First-principles data

Q: What does DFT (LDA) give for BaLa₂HfO₆ [P2₁/c]?
A: The density is 7.339 g/cm³, the mean distance to the nearest neighbour is 2.164 Å, the lattice constant a is 5.788 Å, the lattice constant b is 6.288 Å, the lattice constant c is 10.28 Å and the β of the conventional cell is 123.5 °.

In experiments on unstrained Ga2O3 (α, corundum, R-3c), the band gap is 5.1 eV.
Task: estimate the DFT (LDA) result for corundum-type Ga₂O₃ (-3% biaxial strain in the (0001) plane).
Answer: calculated band gap 3.08 eV

Q: What does DFT (PBEsol) give for Ga₂Al₂GeO₈ [Cm] (-1% uniaxial strain along [001])?
A: The lattice constant a is 11.96 Å, the lattice constant b is 2.974 Å, the lattice constant c is 9.204 Å, the density is 4.831 g/cm³, the mean distance to the nearest neighbour is 1.827 Å and the shortest distance from O to its first shell of neighbours is 1.765 Å.

Task: estimate the DFT (PBE) result for ordered ZnTe₀.₅Se₀.₅ [P-4m2] (-0.5% biaxial strain in the (100) plane) (remark: doubtful).
Answer: mean electronic relative permittivity 8.359